According to r2SCAN, HfCuLa3S7 (P63, no. 173) has a G of 25 GPa and a modulus of elasticity in tension of 61 GPa. At the r²SCAN+rVV10 level, AlTaO4 (Cmmm) shows a G of 134 GPa and a modulus of elasticity in tension of 341 GPa. According to r2SCAN, hexagonal La2O3 has a G of 43 GPa and a modulus of elasticity in tension of 115 GPa. According to r²SCAN+rVV10, BPS4 (I-4, no. 82) has a G of 33 GPa and a modulus of elasticity in tension of 79 GPa.